Calculated properties

SCAN run on VNbO4 (space group Cmmm, No. 65) (remark: doubtful: it includes the strain energy of another functional's geometry) finished: energy relative to the Pc structure = 37.39 meV/atom
PW91 run on HfZrO4 (space group I4_1/a, No. 88) (remark: doubtful: it includes the strain energy of another functional's geometry) finished: energy relative to the Pc structure = 21.47 meV/atom